{"compound": "InGaZnO₄ (amorphous, quench rate = 270 K/ps)", "system": "O atom (bonded to 1 In and 2 Zn; 2.75 Å from the defect) at interstitial H (charge -1; as H on metal; nearest metals Zn at 1.6 Å, Zn at 2.0 Å, In at 2.7 Å, Ga at 2.8 Å and Zn at 3.1 Å)", "method": "r²SCAN", "remark": "such values missed their lab check; a learned potential made the glass; usually not the lowest form at this charge; includes a lasting rearrangement of the glass", "quadrupole coupling C_Q of ¹⁷O [MHz]": 3.34, "field-gradient asymmetry η": 0.77}